Computed values

1. CoSi2 on top of InAs(110): r²SCAN interface energy E_int 1.41 J/m^2
2. Ti5Si3 on top of GaAs(100): r²SCAN interface energy E_int 0.53 J/m^2
3. LaRu2 on top of ZnS(110): r²SCAN interface energy E_int -1.85 J/m^2
4. La2Sb on top of ZnS(001): r²SCAN interface energy E_int -2.00 J/m^2